| Formula | Symmetry | System | Functional | Remark | Result | observed |
|---|---|---|---|---|---|---|
| NbPSe$_2$Sr | P4/mmm, No. 123 | - | WC | doubtful | electronic density of states near the Fermi level (within about 0.2 eV) 0.399 states/eV per atom | - |
| MnP$_2$Se$_2$ | P$\bar{3}$m1, No. 164 | - | vdW-DF-cx | doubtful | spin polarization around the Fermi energy -27.31 % | - |
| BiMn$_2$Na$_3$O$_6$ | C2/m, No. 12 | under 15 GPa pressure | PBE0-1/3 | - | computed E$_g$ (direct) 3.862 eV; maximum site-projected spin moment 3.735 μB | - |
| Cr$_2$Mn$_3$V | P4/mmm, No. 123 | - | MACE-MPA-0 (machine-learned potential) | - | Hill-averaged shear modulus G$_H$ 84.51 GPa; Young's modulus E in the Hill approximation 213.0 GPa; elastic tensor component C$_{11}$ 267.9 GPa; elastic tensor component C$_{12}$ 95.36 GPa; elastic tensor component C$_{13}$ 85.07 GPa; elastic tensor component C$_{33}$ 266.8 GPa | - |
| 2H-gallium monophosphide | - | +3.38% shear deformation between [1$\bar{1}$00] and [11$\bar{2}$0] | HSE | - | average electron effective mass 0.32 m₀ | unstrained GaP (zincblende, F-43m): electron mass 0.35 m_e (X minimum) |
| CoGaS$_7$Y$_3$ | P6$_3$, No. 173 | ISPIN = 1 | r²SCAN | - | energy difference ΔE relative to the calculation started from ferromagnetic (FM) order 530.7 meV per Co atom | - |
| MoNbSe$_4$ | P$\bar{3}$m1, No. 164 | uniaxially strained by -3% along [11$\bar{2}$0], zero transverse strain | GFN1-xTB (tight binding) | doubtful: it relaxed to a cell whose proportions differ from the given one's by over 8% | computed band gap 0.0 eV | - |
| BaO$_4$Pb$_3$ | P$\bar{6}$2c, No. 190 | - | MACE-MPA-0 (machine-learned potential) | - | incompressibility 23 GPa | - |